Calculated properties

With GGA-PBEsol, we obtain for a neutral Li interstitial in HfZr2TiO8 [P-42m] (24-atom cell) a net spin magnetisation per cell of 1 μ_B and a largest local magnetic moment (spin contribution) of 0.315 μ_B. Calculations on a Te atom occupying an I lattice site (TeI) in bismuth selenoiodide [Pnma, orthorhombic] (1 in 8) with TPSS yield a net spin magnetisation per cell of 1 μ_B and a largest local magnetic moment (spin contribution) of 0.381 μ_B. With SevenNet-l3i5+D3(BJ) (machine-learned potential), we obtain for SnHgSe₂ [R3m, rhombohedral] a lowest zone-centre optic mode frequency (negative when imaginary) of 20.36 cm⁻¹. Calculations on Sc₆As₂S [C2/m, monoclinic] with SevenNet-l3i5 (machine-learned potential) yield a B0 of 75 GPa. With vdW-DF3-opt1, we obtain for the (100) RbK₂I₃ surface [Immm, orthorhombic] (10.0 Å film) an E_surf of 0.26 J m⁻². With mBEEF, we obtain for W3P2N [P-62c] a formation energy per atom of 0.05 eV per atom. Calculations on a sheet of ZrSnS4 [Pmn21] (1 layer) with DFT-LDA yield an EA of 6.54 eV. Calculations on the (112̄0) CrTi₂MoN₄ surface [P3m1, trigonal] (7.0 Å film) with DFT-LDA yield an E_vac − EF of 4.05 eV.